Crystal; Space group; Case; Method; Remark; ¹⁷⁷Hf isotropic hyperfine parameter a_iso [MHz]; ¹⁷⁷Hf anisotropic hyperfine parameter b (A∥ = a + 2b) [MHz]
monoclinic HfO2; P21/c; W on Hf's site, charge +1, spin 1/2, about C1 symmetry, nucleus: Hf with 7 O at 2.03 to 2.24 Å, 3.3 Å from the atom with the most spin; r²SCAN on HSE06 geometries; "hardly checked against measurements for such a metal; the isotropic part lacks core polarization"; 9.44; 0.42